ZnSbSe$_2$S [P$\bar{3}$m1] was studied in r2SCAN+rVV10, where its enthalpy of formation equals -0.39 eV atom⁻¹.
Within r²SCAN, La$_3$BSb(210) [Pm$\bar{3}$m] is found to have a surface formation energy of 0.79 J/m^2.
Within r2SCAN+rVV10, Mg$_{10}$Sb$_2$Te$_7$(100) [C2] is found to have a surface formation energy of 0.47 J/m^2.
Within r²SCAN, CaC2O4 [Pmna] is found to have an enthalpy of formation of -1.96 eV atom⁻¹. Experimentally, CaC2O4 (phase not stated) has a formation enthalpy of -1360.6 kJ/mol, or -2.0145 eV/atom (single crystal, 298 K).
Within r2SCAN+rVV10, GaGeSi$_4$Se [P$\bar{3}$m1] is found to have a net magnetization of 0.00 μB/atom.
Within r²SCAN, BaNi$_4$O$_8$(01$\bar{1}$2) [R$\bar{3}$m] is found to have a surface formation energy of 0.72 J/m^2.
Within r2SCAN+U+rVV10, CuSi$_2$O$_5$ [C2/m] is found to have a barrier height for layer gliding of 2.50 meV/Å^2 and an interlayer sliding barrier (at the harder gap if there are two) of 2.50 meV/Å^2.
Within r2SCAN+rVV10, a neutral tellurium vacancy in SrLaBiTe [F$\bar{4}$3m] (tellurium-rich environment) is found to have a formation energy of 4.34 eV.